Simulation summary

Q: What does r²SCAN give for ordered Mg0.75Hg0.25Te [P-43m]?
A: The lattice thermal conductivity along a at 300 K by the Boltzmann equation in r2SCAN is 2.50 W/(m K), the lattice thermal conductivity along b at 300 K by the Boltzmann equation in r2SCAN is 2.50 W/(m K), the lattice thermal conductivity along c at 300 K by the Boltzmann equation in r2SCAN is 2.50 W/(m K), the free path beyond which half of the heat is carried at 300 K by the Boltzmann equation in r2SCAN is 26.7 nm, the mean lattice thermal conductivity with one isotope of each element at 300 K by the Boltzmann equation in r2SCAN is 2.55 W/(m K) and the share of the heat-carrying phonons' scattering that is by four-phonon collisions at 300 K by the Boltzmann equation in r2SCAN is 24.9 %.

Q: What does r²SCAN give for ordered Mg0.5Zn0.5O [P3m1]?
A: The lattice thermal conductivity along a at 300 K by the Boltzmann equation in r2SCAN is 51.38 W/(m K), the lattice thermal conductivity along b at 300 K by the Boltzmann equation in r2SCAN is 51.38 W/(m K), the lattice thermal conductivity along c at 300 K by the Boltzmann equation in r2SCAN is 36.14 W/(m K), the free path beyond which half of the heat is carried at 300 K by the Boltzmann equation in r2SCAN is 85.8 nm, the mean lattice thermal conductivity with one isotope of each element at 300 K by the Boltzmann equation in r2SCAN is 50.44 W/(m K) and the share of the heat-carrying phonons' scattering that is by four-phonon collisions at 300 K by the Boltzmann equation in r2SCAN is 7.0 %.

Task: estimate the r²SCAN result for Y3SbO7 [Cmcm].
Answer: lattice thermal conductivity along a at 300 K by the Boltzmann equation in r2SCAN 1.98 W/(m K), lattice thermal conductivity along b at 300 K by the Boltzmann equation in r2SCAN 1.83 W/(m K), lattice thermal conductivity along c at 300 K by the Boltzmann equation in r2SCAN 3.10 W/(m K), free path beyond which half of the heat is carried at 300 K by the Boltzmann equation in r2SCAN 7.9 nm, mean lattice thermal conductivity with one isotope of each element at 300 K by the Boltzmann equation in r2SCAN 2.31 W/(m K) and share of the heat-carrying phonons' scattering that is by four-phonon collisions at 300 K by the Boltzmann equation in r2SCAN 21.0 %

Q: What does r²SCAN give for AgCuInGaTe4 [I-4]?
A: The lattice thermal conductivity along a at 300 K by the Boltzmann equation in r2SCAN is 3.70 W/(m K), the lattice thermal conductivity along b at 300 K by the Boltzmann equation in r2SCAN is 3.70 W/(m K), the lattice thermal conductivity along c at 300 K by the Boltzmann equation in r2SCAN is 3.43 W/(m K), the free path beyond which half of the heat is carried at 300 K by the Boltzmann equation in r2SCAN is 126.2 nm, the mean lattice thermal conductivity with one isotope of each element at 300 K by the Boltzmann equation in r2SCAN is 3.63 W/(m K) and the share of the heat-carrying phonons' scattering that is by four-phonon collisions at 300 K by the Boltzmann equation in r2SCAN is 19.3 %.

Task: estimate the r²SCAN result for ZnMoO4 [P2/c].
Answer: lattice thermal conductivity along a at 300 K by the Boltzmann equation in r2SCAN 3.59 W/(m K), lattice thermal conductivity along b at 300 K by the Boltzmann equation in r2SCAN 1.86 W/(m K), lattice thermal conductivity along c at 300 K by the Boltzmann equation in r2SCAN 5.29 W/(m K), free path beyond which half of the heat is carried at 300 K by the Boltzmann equation in r2SCAN 6.3 nm, mean lattice thermal conductivity with one isotope of each element at 300 K by the Boltzmann equation in r2SCAN 3.61 W/(m K) and share of the heat-carrying phonons' scattering that is by four-phonon collisions at 300 K by the Boltzmann equation in r2SCAN 10.7 %

Q: What does r²SCAN give for cubic CdO2 [Pa-3]?
A: The lattice thermal conductivity along a at 300 K by the Boltzmann equation in r2SCAN is 9.78 W/(m K), the lattice thermal conductivity along b at 300 K by the Boltzmann equation in r2SCAN is 9.78 W/(m K), the lattice thermal conductivity along c at 300 K by the Boltzmann equation in r2SCAN is 9.78 W/(m K), the free path beyond which half of the heat is carried at 300 K by the Boltzmann equation in r2SCAN is 48.0 nm, the mean lattice thermal conductivity with one isotope of each element at 300 K by the Boltzmann equation in r2SCAN is 9.96 W/(m K) and the share of the heat-carrying phonons' scattering that is by four-phonon collisions at 300 K by the Boltzmann equation in r2SCAN is 7.2 %.

Q: What does r2SCAN+rVV10 give for CdSr2P2 [Cmc2_1]?
A: The lattice thermal conductivity along a at 300 K by the Boltzmann equation in r2SCAN is 3.80 W/(m K), the lattice thermal conductivity along b at 300 K by the Boltzmann equation in r2SCAN is 1.96 W/(m K), the lattice thermal conductivity along c at 300 K by the Boltzmann equation in r2SCAN is 2.58 W/(m K), the free path beyond which half of the heat is carried at 300 K by the Boltzmann equation in r2SCAN is 39.1 nm, the mean lattice thermal conductivity with one isotope of each element at 300 K by the Boltzmann equation in r2SCAN is 2.80 W/(m K) and the share of the heat-carrying phonons' scattering that is by four-phonon collisions at 300 K by the Boltzmann equation in r2SCAN is 5.6 %.

Q: What does r²SCAN give for stannite ZnCu2SiTe4?
A: The lattice thermal conductivity along a at 300 K by the Boltzmann equation in r2SCAN is 8.95 W/(m K), the lattice thermal conductivity along b at 300 K by the Boltzmann equation in r2SCAN is 8.95 W/(m K), the lattice thermal conductivity along c at 300 K by the Boltzmann equation in r2SCAN is 7.13 W/(m K), the free path beyond which half of the heat is carried at 300 K by the Boltzmann equation in r2SCAN is 137.2 nm, the mean lattice thermal conductivity with one isotope of each element at 300 K by the Boltzmann equation in r2SCAN is 8.56 W/(m K) and the share of the heat-carrying phonons' scattering that is by four-phonon collisions at 300 K by the Boltzmann equation in r2SCAN is 15.1 %.